DFT results

Crystal, Space group, System, Theory, Result
monoclinic aluminium niobate, -, -2.4% [100] uniaxial strain, MACE-MPA-0 (machine-learned potential), "energy relative to the unstrained cell 4.051 meV/atom; uniaxial stress, positive in tension -4.431 GPa"
ordered Ge0.5Si0.5O2, "P21/c, #14", "+2.4% (010) biaxial strain, out-of-plane dimension fixed", rigid-ion Morse (force field), "energy relative to the unstrained cell 21.96 meV/atom; mean in-plane stress, positive in tension 15.64 GPa"
AgAu2, Cmcm, +0.5% biaxial strain in the (001) plane, PET-MAD-S 1.6 (machine-learned potential), "energy relative to the unstrained cell 0.238 meV/atom; mean in-plane stress, positive in tension 0.418 GPa"
Ga3PAs2, "Pmm2, #25", "+3% (100) biaxial strain, out-of-plane dimension fixed", PET-OMat-S (machine-learned potential), "energy relative to the unstrained cell 18.91 meV/atom; mean in-plane stress, positive in tension 4.153 GPa"